Simulation summary

Formula & Symmetry & Method & Remark & Calculated band gap [eV] & experimental value \\
\hline
SnCa2S4 & Ama2, orthorhombic & DD-RSH-CAM with spin-orbit coupling & - & 4.15 & SnCa2S4 (orthorhombic): band gap = 2.32 eV \\
Li2ZnMo2N4 & P63mc & DFT (r2SCAN) & - & 0.73 & - \\
GaY4Ge2 & I-42d, tetragonal & DFT (r2SCAN) & - & 0.00 & - \\
Mo2InCsO8 & P-3m1, trigonal & hybrid DFT (HSE06) & - & 5.75 & - \\
KSbCl4 & Ama2, orthorhombic & hybrid DFT (HSE06) & - & 4.19 & - \\
CsHoZnTe3 & Cmcm & hybrid DFT (HSE06) & 4f levels left out & 2.11 & band gap = 2.12 eV (approximate value) \\
Cs2MgHfO4 & I-4 & hybrid DFT (HSE06) & - & 5.16 & - \\
Na2KAs & Pmmn, orthorhombic & hybrid DFT (HSE06) & - & 0.68 & - \\